| Formula | Symmetry | Theory | Remark | Enthalpy of formation [eV atom⁻¹] |
|---|---|---|---|---|
| cubic Cs3OI | Pm-3m | DFT-LDA | - | -1.5 |
| orthorhombic Pb3STeSe | Cmcm | PET-MAD-S 1.6 (machine-learned potential) | - | -0.6 |
| Li2MgGeSe4 | I-4 | r2SCAN+SOC | - | -1.1 |
| rhombohedral ordered Cd0.8Zn0.2Te | R3m | rVV10 | doubtful: it includes the strain energy of another functional's geometry | -0.4 |